Relaxed structures from a DFT study of these cases:
- a regular Ge-Ge bond with added H near the interface of GeO2 on Ge(001) (model 2)
- a regular Ge-Ge bond near the interface of GeO2 on Ge(001) (model 2)

They can include metastable forms and reference structures, such as a clean host or a free molecule. Learned potentials proposed many of the starting structures, and made any amorphous part.

A periodic cell (Ge124H5O64, charge -1), relaxed in HSE06:
193
Lattice="11.3532 0 0 0 11.3532 0 -0.3471 0.6245 28.2975" pbc="T T T"
O 11.135 2.514 0.111
Ge 4.577 4.338 0.138
Ge 7.664 1.69 0.218
O 6.248 8.181 0.158
O 0.669 8.388 0.18
O 4.029 9.822 0.354
O 9.874 10.181 0.903
O 9.57 4.528 1.031
Ge 2.915 5.749 1.396
Ge 5.244 8.984 1.357
Ge 11.09 9.031 1.543
Ge 5.881 2.851 1.571
Ge 8.424 5.733 1.653
Ge 8.734 11.358 1.651
Ge 2.282 0.774 1.768
Ge 0.413 2.455 1.772
Ge 1.397 4.447 2.836
Ge 4.141 7.305 2.848
Ge 6.932 10.17 2.83
Ge 9.83 7.335 2.857
Ge 4.22 1.665 2.974
Ge 1.313 10.24 3.005
Ge 9.952 1.52 3.139
Ge 6.997 4.405 3.091
Ge 11.281 5.878 4.241
Ge 2.74 8.714 4.307
Ge 8.345 8.703 4.276
Ge 5.6 0.198 4.357
Ge 8.482 3.009 4.43
Ge 2.828 3.138 4.37
Ge 5.566 5.93 4.364
Ge -0.057 0.142 4.581
Ge 1.312 7.29 5.729
Ge 7.012 1.605 5.803
Ge 1.421 1.661 5.802
Ge 4.178 4.523 5.828
Ge 9.918 4.47 5.761
Ge 7.024 7.301 5.782
Ge 4.185 10.113 5.755
Ge 9.768 10.067 5.805
Ge 2.799 0.206 7.192
Ge 8.415 0.178 7.219
Ge -0.028 3.06 7.202
Ge 5.602 3.059 7.198
Ge 2.731 5.915 7.208
Ge 8.466 5.87 7.168
Ge 5.601 8.719 7.194
Ge 11.228 8.668 7.184
Ge 4.194 1.627 8.628
Ge 9.872 1.619 8.587
Ge 7.035 4.472 8.599
Ge 4.177 7.312 8.613
Ge 9.857 7.254 8.643
Ge 1.317 10.141 8.554
Ge 7.01 10.129 8.643
Ge 1.353 4.473 8.651
Ge 5.611 0.221 10.041
Ge 8.455 3.047 9.992
Ge 5.6 5.878 10.023
Ge 2.737 8.742 9.976
Ge 8.419 8.674 10.037
Ge -0.069 11.555 10.016
Ge 2.775 3.046 10.06
Ge -0.067 5.865 10.077
Ge 7.028 1.673 11.432
Ge 1.379 7.321 11.438
Ge 4.154 10.142 11.394
Ge 9.867 10.095 11.41
Ge 1.341 1.62 11.469
Ge 9.849 4.428 11.46
Ge 4.201 4.475 11.482
Ge 6.985 7.285 11.489
Ge 5.489 8.704 12.849
Ge 8.401 11.512 12.751
Ge 2.807 11.56 12.845
Ge -0.091 3.03 12.899
Ge 5.629 3.075 12.913
Ge 8.428 5.838 12.876
Ge 2.804 5.938 12.885
Ge -0.042 8.711 12.854
Ge 9.808 1.498 14.194
Ge 9.916 7.234 14.242
Ge 1.471 10.064 14.243
Ge 6.895 10.2 14.158
Ge 4.234 1.597 14.294
Ge 1.347 4.537 14.253
Ge 7.048 4.463 14.405
Ge 4.142 7.343 14.439
Ge 8.245 8.605 15.364
Ge 0.052 11.544 15.5
Ge 2.811 3.115 15.559
Ge 8.407 2.858 15.653
Ge -0.073 5.875 15.781
Ge 5.926 6.236 15.796
Ge 5.548 11.475 15.785
Ge 2.796 8.796 15.93
O 7.141 7.47 16.142
H 3.689 3.993 16.465
O 8.819 9.549 16.726
Ge 1.254 1.812 16.855
Ge 10.142 3.995 16.892
Ge 7.04 1.519 17.185
Ge 10.41 10.124 17.188
Ge 1.088 7.506 17.264
O 5.52 5.902 17.49
Ge 4.258 10.14 17.531
O 0.076 2.962 17.557
O -0.086 8.718 17.826
O 5.919 2.618 18.104
O 4.229 8.34 18.136
O 9.185 4.318 18.34
Ge 2.635 0.508 18.395
O 10.037 11.296 18.438
H 5.339 10.505 18.573
O 1.588 6.609 18.731
Ge 5.248 7.1 18.759
Ge 8.405 0.419 18.923
O 7.523 10.257 19.111
O 3.452 1.789 19.356
O 1.514 10.952 19.436
Ge 5.09 2.288 19.595
O 6.653 7.669 19.656
O 4.381 6.138 19.946
Ge 9.661 4.387 19.996
H 8.605 1.218 20.198
O 10.621 5.827 20.209
Ge 1.014 5.889 20.209
O 5.997 1.004 20.382
O 1.606 4.233 20.436
Ge 7.251 9.129 20.378
O 10.484 2.977 20.631
O 5.159 3.513 20.823
O 8.128 4.39 20.791
Ge 0.896 11.184 21.035
O 8.724 8.78 21.215
Ge 4.909 5.16 21.268
O 10.55 10.886 21.265
Ge 0.706 3.046 21.38
O 1.353 1.45 21.506
O 1.39 6.803 21.65
O 6.283 9.864 21.657
Ge 5.619 11.456 21.808
O 1.547 9.885 21.994
O 3.914 11.15 21.959
O 6.261 5.759 22.203
O 3.8 8.18 22.173
Ge 9.671 9.793 22.287
Ge 7.732 4.865 22.407
O 3.621 5.257 22.437
Ge 2.821 6.78 22.63
Ge 3.152 9.742 22.601
O 0.529 3.612 23.017
O 9.088 5.756 23.032
O 10.374 8.496 23.206
O 6.007 0.942 23.268
O 8.792 10.883 23.348
O 7.497 3.469 23.404
Ge 9.302 7.275 23.854
O 7.678 7.926 24.013
Ge 6.65 2.224 24.236
O 0.653 11.066 24.261
O 2.589 6.983 24.352
O 3.048 9.765 24.374
H 1.437 10.508 24.388
Ge 0.965 3.27 24.656
O 2.629 2.738 24.764
Ge 8.482 11.184 25.038
O 7.864 1.457 25.223
O 5.42 2.946 25.246
O 10.188 7.009 25.31
Ge 3.344 8.266 25.273
O 0.741 4.802 25.425
O 5.086 8.162 25.362
Ge 6.804 8.474 25.418
O -0.046 2.12 25.489
O 7.199 10.16 25.648
Ge 0.15 11.758 25.764
Ge 3.854 2.781 25.996
O 9.891 11.128 26.079
Ge 10.804 5.664 26.191
O 9.417 4.66 26.557
O 7.496 7.515 26.698
O 2.479 8.276 26.78
O 3.868 1.317 26.963
O 3.503 4.132 27.049
O 1.316 11.358 27.01
H 6.659 1.817 27.243
O 0.206 6.388 27.577
O 5.338 6.116 27.695
Ge 1.346 7.655 28.002
Ge 2.719 11.807 27.992
Ge 9.198 3.867 28.102
Ge 6.619 7.223 28.175

A periodic cell (Ge124H5O64, charge -1), relaxed in HSE06:
193
Lattice="11.3532 0 0 0 11.3532 0 -0.3471 0.6245 28.2975" pbc="T T T"
O 11.112 2.527 0.092
Ge 4.581 4.316 0.093
O 6.227 8.18 0.144
Ge 7.646 1.683 0.199
O 0.686 8.385 0.201
O 4.005 9.812 0.334
O 9.858 10.169 0.895
O 9.539 4.513 1.047
Ge 5.216 8.974 1.345
Ge 2.913 5.696 1.416
Ge 11.075 9.025 1.547
Ge 5.864 2.838 1.558
Ge 8.712 11.346 1.636
Ge 8.403 5.732 1.659
Ge 2.255 0.767 1.757
Ge 0.384 2.449 1.758
Ge 1.375 4.422 2.85
Ge 4.123 7.29 2.844
Ge 6.908 10.161 2.821
Ge 9.814 7.33 2.858
Ge 4.195 1.656 2.965
Ge 1.292 10.238 3.009
Ge 9.924 1.513 3.127
Ge 6.968 4.399 3.083
Ge 11.262 5.872 4.243
Ge 2.718 8.705 4.303
Ge 8.325 8.698 4.273
Ge 5.577 0.191 4.351
Ge 8.455 3.005 4.423
Ge 2.806 3.119 4.377
Ge 5.546 5.921 4.367
Ge 11.268 0.142 4.578
Ge 1.29 7.286 5.732
Ge 6.986 1.601 5.8
Ge 1.393 1.652 5.808
Ge 4.154 4.514 5.829
Ge 9.889 4.466 5.758
Ge 7.008 7.292 5.779
Ge 4.163 10.105 5.754
Ge 9.744 10.064 5.805
Ge 2.774 0.199 7.194
Ge 8.387 0.175 7.219
Ge -0.057 3.059 7.2
Ge 5.576 3.05 7.204
Ge 2.711 5.91 7.209
Ge 8.443 5.866 7.177
Ge 5.584 8.707 7.188
Ge 11.206 8.667 7.187
Ge 4.163 1.62 8.639
Ge 9.843 1.619 8.584
Ge 1.325 4.472 8.646
Ge 7.004 4.467 8.606
Ge 4.161 7.305 8.613
Ge 1.295 10.14 8.563
Ge 6.98 10.122 8.641
Ge 9.836 7.257 8.653
Ge 8.421 3.036 9.996
Ge 5.569 5.867 10.039
Ge 2.733 8.746 9.973
Ge 8.394 8.682 10.043
Ge -0.096 11.564 10.017
Ge 5.575 11.551 10.048
Ge 2.736 3.046 10.063
Ge -0.078 5.87 10.081
Ge 6.99 1.648 11.428
Ge 9.829 4.425 11.443
Ge 1.387 7.33 11.433
Ge 4.131 10.126 11.433
Ge 9.841 10.116 11.414
Ge 1.312 1.621 11.486
Ge 4.153 4.465 11.5
Ge 6.961 7.284 11.489
Ge 8.42 5.838 12.849
Ge -0.028 8.747 12.818
Ge 8.364 11.514 12.778
Ge -0.127 3.04 12.909
Ge 5.559 3.014 12.901
Ge 2.794 5.964 12.919
Ge 5.479 8.685 12.889
Ge 2.775 11.563 12.874
Ge 9.748 1.536 14.221
Ge 9.922 7.281 14.162
Ge 6.859 10.211 14.204
Ge 6.992 4.435 14.294
Ge 1.288 4.581 14.255
Ge 1.419 10.096 14.287
Ge 4.199 1.553 14.367
Ge 4.13 7.35 14.521
Ge 8.261 8.596 15.323
Ge 2.744 3.137 15.543
Ge -0.044 11.554 15.547
Ge 8.3 2.903 15.643
Ge -0.139 5.959 15.773
Ge 5.978 6.155 15.755
Ge 5.429 11.327 15.886
O 7.327 7.263 15.988
Ge 2.793 8.88 15.966
H 3.587 3.994 16.503
Ge 1.02 1.995 16.798
O 8.831 9.393 16.782
Ge 9.922 4.188 16.88
Ge 6.919 1.525 17.122
Ge 10.358 10.111 17.246
Ge 1.083 7.551 17.269
H 3.428 0.42 17.51
O -0.135 3.135 17.482
O 5.923 5.619 17.464
O 4.981 8.088 17.647
Ge 4.344 9.799 17.797
O -0.017 8.801 17.904
O 5.841 2.623 18.081
O 9.103 4.479 18.422
Ge 2.397 1.073 18.459
O 9.902 11.23 18.517
O 1.616 6.668 18.743
Ge 5.69 6.891 18.656
Ge 8.241 11.742 18.847
O 7.268 10.252 18.961
O 3.284 2.312 19.354
O 1.681 11.184 19.489
Ge 5.004 2.389 19.58
O 6.936 7.574 19.699
O 4.618 6.155 19.839
Ge 9.755 4.371 20.02
O 5.504 0.825 20.19
H 8.346 1.091 20.204
Ge 1.072 5.979 20.248
O 10.684 5.832 20.282
Ge 7.317 9.166 20.302
O 10.706 2.961 20.466
O 1.723 4.365 20.549
O 5.349 3.546 20.83
O 8.33 4.165 20.986
O 8.879 9.055 21.031
Ge 1.084 11.327 21.119
Ge 5.069 5.211 21.224
Ge 0.812 3.136 21.411
O 10.75 11.038 21.368
O 1.552 1.581 21.621
O 1.524 6.945 21.637
O 6.331 9.899 21.576
Ge 5.716 11.515 21.777
O 1.833 10.019 21.967
O 6.437 5.823 22.113
O 3.946 8.265 22.309
Ge 9.77 9.919 22.258
O 3.767 5.347 22.365
Ge 7.866 4.906 22.476
Ge 2.943 6.845 22.636
O 6.561 1.348 22.711
O 4.241 11.255 22.656
Ge 3.313 9.813 22.818
O 0.439 3.667 23.029
O 9.223 5.87 22.972
O 10.415 8.573 23.152
O 8.822 10.918 23.336
O 7.541 3.784 23.755
Ge 9.373 7.358 23.847
O 7.728 7.952 24.007
Ge 6.733 2.307 24.147
O 0.617 11.029 24.253
O 2.663 6.9 24.363
H 1.34 10.4 24.418
O 2.937 9.679 24.538
O 2.549 2.728 24.747
Ge 0.897 3.287 24.661
O 5.314 2.764 25.044
Ge 8.474 11.194 25.02
O 7.822 1.449 25.199
O 10.246 7.076 25.31
O 5.104 8.145 25.345
O -0.116 2.103 25.444
Ge 3.354 8.169 25.351
Ge 6.819 8.471 25.406
O 0.701 4.796 25.478
O 7.164 10.175 25.586
Ge 0.119 11.75 25.748
Ge 3.822 2.737 25.929
O 9.861 11.122 26.084
Ge 10.769 5.697 26.209
O 9.367 4.713 26.562
O 7.512 7.539 26.702
O 3.829 1.306 26.942
O 2.525 8.121 26.867
O 3.573 4.129 26.96
O 1.278 11.361 27
H 6.638 1.833 27.215
O 0.141 6.386 27.626
O 5.341 6.115 27.682
Ge 2.69 11.796 27.979
Ge 9.171 3.878 28.092
Ge 1.321 7.607 28.069
Ge 6.615 7.228 28.169

A periodic cell (Ge124H5O64, net moment 1 μB), relaxed in HSE06:
193
Lattice="11.3532 0 0 0 11.3532 0 -0.3471 0.6245 28.2975" pbc="T T T"
O 11.107 2.507 0.096
Ge 4.575 4.307 0.104
Ge 7.641 1.665 0.201
O 6.219 8.163 0.156
O 0.685 8.381 0.211
O 3.991 9.793 0.343
O 9.851 10.151 0.905
O 9.534 4.488 1.056
Ge 2.903 5.683 1.418
Ge 5.205 8.958 1.35
Ge 5.859 2.821 1.56
Ge 11.068 9.009 1.555
Ge 8.704 11.329 1.64
Ge 8.399 5.712 1.658
Ge 2.247 0.746 1.766
Ge 0.377 2.429 1.762
Ge 4.114 7.271 2.848
Ge 6.901 10.141 2.825
Ge 1.37 4.403 2.851
Ge 9.81 7.308 2.861
Ge 4.192 1.636 2.966
Ge 1.285 10.218 3.017
Ge 9.917 1.493 3.131
Ge 6.964 4.38 3.085
Ge 11.258 5.849 4.246
Ge 2.712 8.684 4.308
Ge 8.32 8.676 4.273
Ge 5.573 0.17 4.355
Ge 8.451 2.985 4.424
Ge 2.803 3.099 4.376
Ge 5.54 5.901 4.365
Ge 11.262 0.121 4.582
Ge 1.288 7.262 5.736
Ge 1.392 1.629 5.805
Ge 6.985 1.58 5.802
Ge 9.888 4.441 5.76
Ge 4.152 4.492 5.829
Ge 7.005 7.268 5.777
Ge 9.74 10.04 5.806
Ge 4.16 10.081 5.756
Ge 2.771 0.174 7.191
Ge -0.056 3.032 7.198
Ge 5.575 3.029 7.203
Ge 8.441 5.841 7.174
Ge 2.709 5.884 7.21
Ge 11.202 8.643 7.188
Ge 5.583 8.681 7.187
Ge 8.387 11.504 7.22
Ge 4.163 1.593 8.632
Ge 9.847 1.591 8.586
Ge 1.326 4.441 8.645
Ge 7.007 4.441 8.606
Ge 9.833 7.228 8.649
Ge 4.165 7.275 8.613
Ge 1.294 10.115 8.561
Ge 6.981 10.095 8.638
Ge 8.428 3.011 9.995
Ge 5.574 5.839 10.041
Ge 2.733 8.717 9.966
Ge 8.394 8.653 10.039
Ge -0.092 11.535 10.022
Ge 5.576 11.528 10.039
Ge 2.739 3.013 10.059
Ge -0.083 5.836 10.073
Ge 6.998 1.616 11.418
Ge 9.831 4.397 11.448
Ge 1.388 7.29 11.413
Ge 4.133 10.102 11.42
Ge 9.843 10.079 11.412
Ge 1.316 1.596 11.489
Ge 4.163 4.423 11.494
Ge 6.967 7.257 11.492
Ge -0.031 8.688 12.804
Ge 8.372 11.487 12.771
Ge -0.12 3.014 12.914
Ge 5.587 2.987 12.899
Ge 8.421 5.812 12.855
Ge 2.789 5.918 12.895
Ge 5.476 8.665 12.88
Ge 2.783 11.527 12.87
Ge 9.756 1.501 14.215
Ge 9.929 7.243 14.176
Ge 6.891 10.155 14.197
Ge 6.999 4.414 14.31
Ge 1.304 4.548 14.262
Ge 1.391 10.07 14.254
Ge 4.193 1.543 14.351
Ge 4.143 7.29 14.481
Ge 8.282 8.556 15.353
Ge -0.063 11.497 15.541
Ge 8.341 2.894 15.634
Ge 2.78 3.127 15.55
Ge -0.143 5.901 15.782
Ge 5.975 6.132 15.766
Ge 5.591 11.452 15.844
Ge 2.657 8.708 15.884
O 7.353 7.206 15.982
H 3.618 3.96 16.531
Ge 1.09 1.902 16.739
O 8.825 9.351 16.821
Ge 9.985 4.1 16.924
Ge 6.998 1.593 17.198
Ge 1.014 7.48 17.319
Ge 4.336 9.828 17.264
Ge 10.347 10.087 17.275
O -0.049 3.045 17.466
O 5.838 5.686 17.489
O 5.08 8.224 17.566
O -0.019 8.782 17.934
O 5.836 2.654 18.064
Ge 2.521 0.804 18.371
O 9.148 4.355 18.457
O 9.907 11.234 18.521
Ge 5.659 7.003 18.644
H 4.092 10.314 18.703
O 1.625 6.64 18.762
Ge 8.272 11.768 18.912
O 7.255 10.316 18.968
O 3.272 2.173 19.247
O 1.491 11.229 19.466
Ge 4.966 2.397 19.55
O 6.932 7.643 19.667
O 4.573 6.296 19.831
Ge 9.798 4.298 20.065
O 5.517 0.867 20.199
H 8.401 1.114 20.263
O 10.709 5.779 20.279
Ge 1.096 5.947 20.281
Ge 7.308 9.22 20.308
O 10.785 2.91 20.472
O 1.785 4.347 20.558
O 5.263 3.614 20.741
O 8.386 4.068 21.041
O 8.88 9.121 21.01
Ge 1.067 11.345 21.148
Ge 5.054 5.281 21.166
Ge 0.882 3.112 21.43
O 10.737 11.089 21.446
O 1.532 6.943 21.646
O 6.315 9.941 21.576
O 1.627 1.566 21.667
Ge 5.71 11.56 21.796
O 1.862 10.025 21.932
O 6.483 5.848 21.978
O 3.952 8.294 22.327
Ge 9.749 9.942 22.287
O 3.805 5.393 22.363
Ge 7.859 4.908 22.461
O 6.547 1.416 22.703
Ge 2.953 6.872 22.651
O 4.242 11.286 22.678
Ge 3.314 9.841 22.836
O 9.205 5.889 22.947
O 0.473 3.677 23.025
O 10.388 8.576 23.15
O 8.769 10.917 23.352
O 7.458 3.855 23.775
Ge 9.348 7.361 23.851
O 7.707 7.964 24.015
Ge 6.715 2.342 24.165
O 0.592 11.006 24.261
O 2.659 6.915 24.372
H 1.318 10.384 24.435
O 2.924 9.695 24.55
Ge 0.896 3.289 24.668
O 2.541 2.719 24.765
Ge 8.452 11.213 25.039
O 5.301 2.756 25.08
O 7.822 1.48 25.193
O 10.226 7.067 25.307
O -0.13 2.101 25.426
Ge 3.346 8.184 25.365
O 5.094 8.162 25.358
Ge 6.808 8.487 25.422
O 0.69 4.798 25.48
O 7.146 10.193 25.61
Ge 0.105 11.752 25.75
Ge 3.806 2.728 25.954
O 9.843 11.138 26.094
Ge 10.754 5.694 26.212
O 9.359 4.702 26.568
O 7.505 7.542 26.707
O 2.513 8.127 26.876
O 3.82 1.296 26.964
O 3.547 4.119 26.983
O 1.264 11.363 27
H 6.628 1.806 27.223
O 0.124 6.387 27.628
O 5.338 6.099 27.685
Ge 2.676 11.779 27.988
Ge 9.167 3.86 28.095
Ge 1.31 7.599 28.072
Ge 6.61 7.214 28.171

A periodic cell (Ge124H4O64), relaxed in r2SCAN:
192
Lattice="11.3532 0 0 0 11.3532 0 -0.3471 0.6245 28.2975" pbc="T T T"
O 11.131 2.506 0.07
Ge 4.567 4.334 0.13
O 6.22 8.164 0.107
Ge 7.651 1.671 0.194
O 0.683 8.422 0.163
O 4.007 9.79 0.323
O 9.882 10.179 0.882
O 9.564 4.5 1.018
Ge 5.235 8.966 1.33
Ge 2.91 5.741 1.396
Ge 11.091 9.024 1.539
Ge 5.874 2.835 1.556
Ge 8.416 5.714 1.634
Ge 8.731 11.351 1.636
Ge 2.271 0.757 1.744
Ge 0.402 2.444 1.741
Ge 1.39 4.426 2.824
Ge 4.143 7.291 2.839
Ge 9.828 7.312 2.839
Ge 6.932 10.149 2.811
Ge 4.212 1.64 2.957
Ge 1.315 10.228 3.001
Ge 9.95 1.508 3.122
Ge 6.993 4.385 3.077
Ge 11.275 5.855 4.232
Ge 5.595 0.172 4.343
Ge 2.739 8.695 4.3
Ge 8.342 8.678 4.262
Ge 8.479 2.99 4.418
Ge 2.821 3.114 4.36
Ge 5.563 5.908 4.354
Ge 11.289 0.129 4.569
Ge 1.311 7.266 5.721
Ge 1.415 1.638 5.8
Ge 7.01 1.582 5.791
Ge 9.913 4.444 5.757
Ge 4.173 4.499 5.818
Ge 7.021 7.277 5.773
Ge 9.766 10.047 5.793
Ge 4.184 10.088 5.753
Ge 2.794 0.179 7.187
Ge -0.034 3.032 7.203
Ge 5.6 3.035 7.188
Ge 8.459 5.843 7.162
Ge 2.726 5.886 7.205
Ge 11.224 8.645 7.174
Ge 5.598 8.687 7.194
Ge 8.412 11.507 7.213
Ge 4.192 1.603 8.617
Ge 9.87 1.586 8.595
Ge 7.033 4.439 8.599
Ge 9.853 7.228 8.631
Ge 4.177 7.273 8.618
Ge 1.316 10.11 8.552
Ge 7.005 10.105 8.639
Ge 1.347 4.442 8.653
Ge 8.45 3.014 10.001
Ge 5.599 5.833 10.037
Ge 8.417 8.645 10.026
Ge 2.736 8.709 9.975
Ge -0.066 11.519 10.025
Ge 5.607 11.556 10.035
Ge 2.772 3.008 10.057
Ge -0.083 5.833 10.071
Ge 7.024 1.638 11.445
Ge 1.371 7.281 11.425
Ge 4.151 10.125 11.384
Ge 9.861 10.056 11.411
Ge 1.348 1.586 11.481
Ge 4.203 4.411 11.497
Ge 9.839 4.397 11.471
Ge 6.99 7.255 11.484
Ge -0.058 8.653 12.849
Ge 5.504 8.7 12.822
Ge 8.406 11.478 12.759
Ge -0.087 2.999 12.903
Ge 8.412 5.806 12.893
Ge 2.79 5.886 12.862
Ge 2.817 11.522 12.868
Ge 5.629 3.017 12.961
Ge 9.81 1.47 14.197
Ge 1.416 10.049 14.232
Ge 6.929 10.139 14.173
Ge 1.363 4.49 14.264
Ge 9.922 7.178 14.263
Ge 4.246 1.518 14.366
Ge 7.026 4.447 14.442
Ge 4.151 7.31 14.358
Ge 8.271 8.553 15.395
Ge 0.024 11.509 15.54
Ge 8.418 2.842 15.645
Ge 2.83 3.081 15.582
Ge -0.076 5.805 15.802
Ge 5.882 6.269 15.797
Ge 2.695 8.664 15.82
Ge 5.651 11.418 15.857
O 7.142 7.444 16.192
H 3.686 3.956 16.509
O 8.809 9.481 16.788
Ge 1.268 1.771 16.856
Ge 10.148 3.93 16.931
Ge 7.087 1.548 17.226
Ge 10.396 10.09 17.237
Ge 1.053 7.441 17.282
Ge 4.063 10.073 17.285
O 5.245 6.165 17.463
O 0.078 2.885 17.604
O -0.052 8.703 17.866
O 5.93 2.663 18.073
Ge 2.643 0.494 18.433
O 9.166 4.224 18.367
O 4.588 8.885 18.532
O 10.008 11.206 18.532
O 1.664 6.639 18.752
Ge 5.283 7.297 18.814
O 7.326 10.327 19.047
Ge 8.379 11.758 18.97
O 3.471 1.803 19.326
O 1.549 10.94 19.485
Ge 5.101 2.349 19.581
O 6.771 7.651 19.687
Ge 9.687 4.361 20.018
O 4.359 6.345 19.971
O 10.645 5.823 20.129
Ge 1.042 5.898 20.218
H 8.596 1.137 20.28
O 5.995 1.07 20.387
O 1.657 4.247 20.428
Ge 7.25 9.195 20.358
O 10.535 2.96 20.648
O 5.151 3.642 20.73
O 8.147 4.371 20.805
O 8.797 8.949 21.094
Ge 0.951 11.226 21.1
Ge 4.915 5.281 21.235
O 10.596 11.026 21.337
Ge 0.761 3.069 21.401
O 1.471 1.494 21.518
O 1.371 6.83 21.662
O 6.307 9.905 21.677
Ge 5.625 11.501 21.814
O 3.916 11.175 21.937
O 1.566 9.888 22.033
O 6.288 5.848 22.161
O 3.827 8.199 22.191
Ge 9.683 9.887 22.288
Ge 7.737 4.916 22.402
O 3.63 5.297 22.417
Ge 2.812 6.814 22.644
Ge 3.185 9.765 22.629
O 0.557 3.672 23.023
O 9.114 5.812 22.988
O 10.376 8.557 23.177
O 5.979 0.999 23.278
O 8.745 10.941 23.335
O 7.476 3.542 23.428
Ge 9.318 7.324 23.842
O 7.69 7.979 23.987
O 0.6 11.109 24.207
Ge 6.642 2.277 24.253
H 1.352 10.505 24.33
O 2.559 7.011 24.364
O 3.064 9.803 24.403
Ge 0.968 3.294 24.671
O 2.624 2.722 24.762
Ge 8.461 11.22 25.041
O 7.865 1.505 25.231
O 5.415 2.997 25.273
O 10.227 7.048 25.286
O 5.093 8.142 25.337
Ge 3.349 8.285 25.286
Ge 6.807 8.497 25.409
O -0.082 2.149 25.476
O 0.764 4.826 25.454
O 7.17 10.195 25.653
Ge 0.131 11.781 25.74
Ge 3.843 2.781 26.008
O 9.874 11.143 26.083
Ge 10.801 5.688 26.189
O 9.399 4.684 26.524
O 7.51 7.514 26.673
O 2.494 8.285 26.799
O 3.889 1.303 26.962
O 1.323 11.344 26.952
O 3.448 4.126 27.061
H 6.628 1.773 27.241
O 5.335 6.088 27.646
O 0.169 6.412 27.6
Ge 1.344 7.661 28.01
Ge 2.709 11.792 27.967
Ge 9.184 3.856 28.06
Ge 6.613 7.204 28.145
